Calculated properties

* Be(0001) on AlN(11−20) (wurtzite structure): r2SCAN+rVV10 metal–substrate distance 1.97 angstrom
* TiAl(101) in contact with PdCoO2(01−11): r2SCAN+rVV10 metal–substrate distance 0.59 angstrom
* W(110) in contact with corundum-structured In2O3(01−12): r2SCAN+rVV10 (remark: the interface didn't stay intact) metal–substrate distance 1.21 angstrom
* Re(0001) in contact with β-silicon nitride-structured Si3N4(10−10): r2SCAN+rVV10 metal–substrate distance 2.04 angstrom
* Pt(001) in contact with Sr-ended SrZrO3(101): r2SCAN+rVV10 metal–substrate distance 2.39 angstrom
* Pd(001) in contact with zinc blende-structured BN(110): r2SCAN+rVV10 metal–substrate distance 1.88 angstrom
* Rh(001) in contact with BeAl2O4(100): r2SCAN+rVV10 metal–substrate distance 1.79 angstrom
* Cr(110) in contact with polar orthorhombic hafnia-structured HfO2(100): r2SCAN+rVV10 metal–substrate distance 1.54 angstrom
* Co(0001) on ZrO2(110) (polar orthorhombic hafnia structure): r2SCAN+rVV10 metal–substrate distance 1.86 angstrom
* Pd(001) in contact with brookite-structured TiO2(001): r2SCAN+rVV10 metal–substrate distance 1.87 angstrom
* RuAl(110) in contact with AlF3(10−10): r2SCAN+rVV10 metal–substrate distance 2.14 angstrom
* Al(001) in contact with MoO2(010): r2SCAN+rVV10 metal–substrate distance 1.00 angstrom
* Cu3Au(111) in contact with BaWO4(101): r2SCAN+rVV10 metal–substrate distance 2.54 angstrom
* Pd(111) in contact with YOF(0001): r2SCAN+rVV10 metal–substrate distance 2.43 angstrom
* Co(0001) in contact with BaO(001): r2SCAN+rVV10 metal–substrate distance 2.56 angstrom
* Pt(111) in contact with Mo2N(101): r2SCAN+rVV10 metal–substrate distance 1.92 angstrom